DFT (LDA) predicts that the (010) surface of CaSn (Cmcm) (16.9 Å film) has a density of states within about 0.2 eV of the Fermi level of 0.476 states/eV per atom.

DFT-PBE gives the Al2Cu (001) surface (P2/m) (19.6 Å film) (remark: doubtful: it includes the strain energy of another functional's geometry) a surface energy of 0.9 J/m2.

r²SCAN+D3(BJ) gives WMoS3Te (P3m1) a lattice constant a of 3.252 Å and a lattice constant c of 12.82 Å.

AM05 gives Li5VP2O9 (I4/mcm) a largest spin moment on one atom of 1.776 μB.